First-principles data

When tetragonal Sr<sub>2</sub>NbO<sub>4</sub> (No. 139) (uniaxial [110] strain of +1%) is calculated with MACE-MPA-0 (machine-learned potential), the strain energy is 0.492 meV per atom and the applied uniaxial stress (σ > 0 for tension) is 1.047 GPa.
When monoclinic TlZrS<sub>2</sub>Cl (No. 11) is calculated with DFT-HSE06, the computed electronic band gap is 1.97 eV.
When tetragonal SrMg<sub>3</sub>S<sub>4</sub> (No. 123) is calculated with HSE06+BSE, the real part of the complex refractive index at 589 nm with excitonic effects is 2.589.
When orthorhombic KGaH<sub>2</sub> (No. 63) is calculated with DFT (LDA), the cell volume per atom is 16.4 A^3/atom.
When monoclinic InHOSe (No. 11) is calculated with CAM-B3LYP, the computed lowest direct band-gap energy E<sub>dir</sub> is 4.374 eV.
We ran DFT-PBEsol on SrPtGa3 (I4mm) (at 5 GPa) (remark: without LO-TO splitting) and found that its highest phonon wavenumber at q = 0 (without LO–TO splitting) is 228 cm-1.
When rhombohedral BaSrF<sub>2</sub> (No. 166) ((0001) in-plane biaxial strain of +1.5%) is calculated with BLYP (remark: doubtful), the average Fermi velocity is 2.930 10⁵ m/s.
We ran DFT-r2SCAN on tetragonal NaBa<sub>4</sub>CuC<sub>2</sub>O<sub>10</sub> (No. 121) (at 6 GPa) (remark: without LO-TO splitting) and found that its highest phonon wavenumber at q = 0 (without LO–TO splitting) is 1471 cm-1.
When monoclinic N<sub>2</sub>SeS<sub>2</sub>O<sub>2</sub> (No. 15) (at 1 GPa) is calculated with GLLB-SC, the computed electronic band gap is 2.13 eV.
We ran DFT-PBEsol on Ca2IrNiO6 (I4/m) and found that its lowest optical phonon frequency at Γ (imaginary shown as negative) is -124.0 cm-1.
We ran DFT-r2SCAN on orthorhombic SrIrO<sub>3</sub> (No. 74) and found that its theoretical density is 8.873 g/cm^3, its mean nearest-neighbour distance is 2.092 Å, its unit cell dimension a is 5.508 Å, its unit cell dimension b is 7.874 Å, its unit-cell edge length c is 5.659 Å and its avg. NN distance at the Ir site (6 neighbors) is 2.015 Å.
When HfPbSe3Te (P3m1) (+2.4% biaxial strain in the (0001) plane) is calculated with r2SCAN+D3(BJ), the unit cell dimension a is 3.997 Å, the unit-cell edge length c is 12.47 Å, the theoretical density is 7.223 g/cm^3, the mean nearest-neighbour distance is 2.798 Å, the min. Se–1NN distance is 2.693 Å and the maximum distance from Se to its first-shell neighbors is 2.831 Å.
We ran DFT-PBEsol on monoclinic CrCo<sub>3</sub>Ni (No. 8) (remark: doubtful) and found that its electronic density of states near the Fermi level (within about 0.4 eV) is 1.304 states/eV per atom, its DOS spin polarization near E<sub>F</sub> is -24.19 %, its Hill shear modulus is 133.2 GPa, its VRH Young's modulus is 335.9 GPa, its Γ-point frequency of the computational cell's topmost phonon branch is 280.6 cm-1 and its maximum spin magnetic moment on a single atom is 1.174 Bohr magnetons.
When Nb2Co3Pd (C2) is calculated with DFT-PBEsol (remark: doubtful: the cell and its end members may not have kept one structure), the mixing energy relative to NbPd<sub>2</sub> and NbCo<sub>2</sub> in the Immm structure is 67.54 meV per atom.
When YAg2Si2 (I4/mmm) is calculated with HISS, the electronic density of states near the Fermi level (within about 0.2 eV) is 0.163 states/eV per atom, the Hill shear modulus is 60.34 GPa, the VRH Young's modulus is 151.8 GPa, the second-order elastic constant C<sub>11</sub> is 166.8 GPa, the second-order elastic constant C<sub>12</sub> is 71.60 GPa and the second-order elastic constant C<sub>13</sub> is 70.83 GPa.
We ran PET-MAD-S 1.6+D3(BJ) (machine-learned potential) on KLiTe (P-6m2) and found that its second-order elastic constant C<sub>44</sub> is 10.52 GPa, its Poisson's ratio (Hill) is 0.203, its polycrystalline longitudinal elastic wave velocity v<sub>l</sub> is 3.600 km/s, its polycrystalline transverse sound velocity is 2.198 km/s and its θ<sub>D</sub> from the mean sound velocity is 230.6 K.
When MgCd2S3 (P3m1) (-1% biaxial strain in the (0001) plane) is calculated with HISS, the computed electronic band gap is 2.97 eV.
We ran rev-vdW-DF2 on half-Heusler ScRhTe ((001) in-plane biaxial strain of +2.25%) and found that its strain energy is 10.86 meV per atom and its ⟨σ<sub>∥</sub>⟩ (tension positive) is 3.601 GPa.
We ran SevenNet-0 (machine-learned potential) on tetragonal PbTe<sub>2</sub> (No. 140) (sheared by +2.25% between the [110] and [001] axes) and found that its strain energy is 0.799 meV per atom and its stress in shear is 0.348 GPa.
When orthorhombic BaTeSeS (No. 25) is calculated with HSE12s (remark: doubtful: the cell and its end members may not have kept one structure), the mixing energy relative to BaTeSe<sub>2</sub> and BaTeS<sub>2</sub> in the P4mm structure is 13.86 meV per atom.
When trigonal Mg<sub>3</sub>Pd<sub>4</sub>Al<sub>2</sub> (No. 164) is calculated with DFT-r2SCAN, the unit cell dimension a is 4.370 Å, the unit-cell edge length c is 8.376 Å, the theoretical density is 6.623 g/cm^3 and the mean nearest-neighbour distance is 2.661 Å.
When tetragonal Ti<sub>3</sub>Au (No. 123) ((001) in-plane biaxial strain of +1%) is calculated with DFT-r2SCAN, the electronic density of states near the Fermi level (within about 0.2 eV) is 0.967 states/eV per atom, the average Fermi velocity is 2.149 10⁵ m/s, the strain energy is 1.021 meV per atom and the ⟨σ<sub>∥</sub>⟩ (tension positive) is 0.809 GPa.
We ran DD-r2SCANH on rhombohedral Cd<sub>2</sub>Zn<sub>3</sub>S<sub>2</sub>Te<sub>3</sub> (No. 160) (at 1.5 GPa) and found that its computed lowest direct band-gap energy E<sub>dir</sub> is 1.242 eV.
We ran DFT (LDA) on cubic Ca<sub>2</sub>PdCu (No. 225) and found that its cell volume per atom is 19.9 A^3/atom.
We ran DFT-PBEsol on Mo2WRu3Ni6 (C2/m) (-3.6% biaxial strain in the (001) plane, other dimensions held) and found that its computed electronic band gap is 0.00 eV.
When trigonal Pt<sub>4</sub>S<sub>2</sub>Se<sub>5</sub>Te (No. 156) ((0001) in-plane biaxial strain of +0.5%) is calculated with HSE06+D3(BJ) (remark: doubtful: it relaxed to a cell whose proportions differ from the given one's by over 8%), the electronic density of states near the Fermi level (within about 0.4 eV) is 0.209 states/eV per atom, the strain energy is 0.614 meV per atom and the ⟨σ<sub>∥</sub>⟩ (tension positive) is 1.064 GPa.
When orthorhombic In<sub>3</sub>AlAs<sub>2</sub>P<sub>2</sub> (No. 35) is calculated with DFT-PBEsol, the formation energy per atom is -0.26 eV atom⁻¹.
We ran DFT-PBEsol on monoclinic RbSnH (No. 11) and found that its formation energy per atom is -0.22 eV atom⁻¹.
When tetragonal ZrTiPd (No. 129) is calculated with DFT-HSE06, the formation energy per atom is -0.51 eV atom⁻¹.
When tetragonal Mg<sub>2</sub>SnSiN<sub>4</sub> (No. 121) (uniaxial [100] strain of -4.5%) is calculated with DFT-r2SCAN, the lowest optical phonon frequency at Γ (imaginary shown as negative) is 203.0 cm-1, the average electronic part of the relative permittivity is 4.921 and the isotropically averaged refractive index n(λ → ∞) is 2.218.
We ran DFT-r2SCAN on orthorhombic LuScIn<sub>2</sub>N<sub>4</sub> (No. 65) and found that its formation energy per atom is -0.98 eV atom⁻¹.
When orthorhombic Li<sub>4</sub>AuNI<sub>2</sub> (No. 71) is calculated with DFT-PBEsol, the Hill shear modulus is 15.54 GPa, the VRH Young's modulus is 40.09 GPa, the Poisson's ratio (Hill) is 0.290, the polycrystalline longitudinal elastic wave velocity v<sub>l</sub> is 3.252 km/s and the polycrystalline transverse sound velocity is 1.768 km/s.